DFT results

crystal & space group & system & functional & remark & result \\
\hline
reaction Mo(CH2CHCH2)Cp(CO)2* → MoCp(CO)2* + CH2CHCH2* on Mo(111) & - & - & harmonic transition-state theory on RPBE//rev-vdW-DF2 & the barrier may be far too high, as the path may not begin at the reactant's lowest pose & log10 of the forward rate coefficient in s⁻¹ at 200 °C 3.5; log10 of the forward rate coefficient in s⁻¹ at 300 °C 5.4; log10 of the forward rate coefficient in s⁻¹ at 400 °C 6.9; 300 °C reverse rate constant per site at unit coverages, log10(k/s⁻¹) -0.5 \\
h-BN & P63/mmc & C on B's site next to a vacancy of B, at the measured lattice, charge -1, spin 1/2, about Cs symmetry & DD-PBE0 on HSE06 geometries & - & combined contribution of all boron atoms to the net spin magnetisation 0.01 electrons; combined contribution of all carbon atoms to the net spin magnetisation 0.00 electrons; combined contribution of all nitrogen atoms to the net spin magnetisation 0.99 electrons \\
RuAl(110) with 1.0 Br per nm² on its terrace & - & etch step *Ru + *Br → RuBr(g) (the Ru is an adatom, and takes Br from the terrace), 1.00 nm² cell & rev-vdW-DF2//r2SCAN+rVV10 & not checked against measurements; its electronic state is in doubt; r2SCAN+rVV10's magnetism here may be an artefact; the open-shell product is less sure & energy change of reaction through to fully separated products 5.53 eV; desorption energy (E_des) of the gas-phase product 5.70 eV \\
H-covered AlN(0001)-2×2 with N adatoms & - & reaction CH3(g) + H* → CH4(g) (abstraction by a radical) at a surface N adatom, 1.00 nm² cell & transition-state theory on ωB97M-V//r2SCAN+rVV10 & r2SCAN+rVV10 missed its lab check on barriers; a higher saddle may lie on the way; an electron probably moves on adsorption; the barrier may be largely the molecule's release from another site; the surface has already gained unpaired spins & log10(k/s⁻¹) from the adsorbed state at 1100 °C 8.7; log10(k/s⁻¹) from the adsorbed state at 1350 °C 9.5; log10(k/s⁻¹) from the adsorbed state at 1600 °C 10.0 \\